Task: estimate the RPA@r²SCAN result for Hf4B3C (Pm-3m).
Answer: energy of mixing ΔE_mix (reference states: HfC and HfB, both in space group Fm-3m) 27.23 meV/atom